compound & symmetry & functional & remark & result \\
\hline
low-temperature monoclinic BiPO$_4$ & - & HSE06 & - & electronic contribution to the dielectric constant 4.02; index of refraction 2.00; refractive index anisotropy (Δn) 0.058; R (below E$_g$) 0.112; electronic part of the polarisability (α$_{el}$) 8.89 Å³ per formula unit \\
trigonal SrCoRuO$_6$ & #149 & HSE06 & - & electronic contribution to the dielectric constant 7.53; index of refraction 2.74; refractive index anisotropy (Δn) 1.085; R (below E$_g$) 0.217; electronic part of the polarisability (α$_{el}$) 18.9 Å³ per formula unit \\
Sr2Se3 & C2/c & HSE06 & - & electronic contribution to the dielectric constant 6.65; index of refraction 2.58; refractive index anisotropy (Δn) 0.957; R (below E$_g$) 0.195; electronic part of the polarisability (α$_{el}$) 22.0 Å³ per formula unit \\
SrTiSi3O9 & P-6c2 & HSE06 & - & electronic contribution to the dielectric constant 2.95; index of refraction 1.72; refractive index anisotropy (Δn) 0.047; R (below E$_g$) 0.070; electronic part of the polarisability (α$_{el}$) 17.0 Å³ per formula unit \\
monoclinic Lu(CH$_3$ON)$_2$(HCO$_2$)$_3$ & #5 & r2SCAN & - & electronic contribution to the dielectric constant 2.59; ε$_{ion}$ 3.65; index of refraction 1.61; refractive index anisotropy (Δn) 0.046; R (below E$_g$) 0.055; electronic part of the polarisability (α$_{el}$) 19.8 Å³ per formula unit \\
rhombohedral ZnSn(SO$_4$)$_2$ & #148 & r2SCAN & has imaginary modes & electronic contribution to the dielectric constant 3.50; index of refraction 1.87; refractive index anisotropy (Δn) 0.070; R (below E$_g$) 0.092; electronic part of the polarisability (α$_{el}$) 15.3 Å³ per formula unit; maximum polar LO phonon wavenumber 1185 1/cm \\
ZnTiN2 & I-42d & r2SCAN & - & electronic contribution to the dielectric constant 7.40; ε$_{ion}$ 7.11; index of refraction 2.72; refractive index anisotropy (Δn) 0.094; R (below E$_g$) 0.214; electronic part of the polarisability (α$_{el}$) 7.77 Å³ per formula unit \\
tetragonal Nb$_2$Co$_2$InSb & #122 & HSE06 & - & electronic contribution to the dielectric constant 21.1; index of refraction 4.60; refractive index anisotropy (Δn) 0.017; R (below E$_g$) 0.413; electronic part of the polarisability (α$_{el}$) 21.6 Å³ per formula unit \\
orthorhombic SnWO$_4$ & - & r2SCAN & has imaginary modes & electronic contribution to the dielectric constant 6.40; index of refraction 2.53; refractive index anisotropy (Δn) 0.248; R (below E$_g$) 0.188; electronic part of the polarisability (α$_{el}$) 12.7 Å³ per formula unit; maximum polar LO phonon wavenumber 854 1/cm \\
orthorhombic Ag$_3$NbTe$_2$S$_2$ & #35 & r2SCAN and r2SCAN+rVV10 & - & electronic contribution to the dielectric constant 6.12; ε$_{ion}$ 0.42; index of refraction 2.47; refractive index anisotropy (Δn) 0.167; R (below E$_g$) 0.180; electronic part of the polarisability (α$_{el}$) 35.0 Å³ per formula unit \\
tetragonal La$_2$MgO$_2$Se$_2$ & #115 & HSE06 & - & electronic contribution to the dielectric constant 5.04; index of refraction 2.25; refractive index anisotropy (Δn) 0.079; R (below E$_g$) 0.147; electronic part of the polarisability (α$_{el}$) 21.0 Å³ per formula unit \\
monoclinic LaCuTeS & #14 & r2SCAN & - & electronic contribution to the dielectric constant 10.7; ε$_{ion}$ 11.3; index of refraction 3.27; refractive index anisotropy (Δn) 0.215; R (below E$_g$) 0.283; electronic part of the polarisability (α$_{el}$) 17.3 Å³ per formula unit \\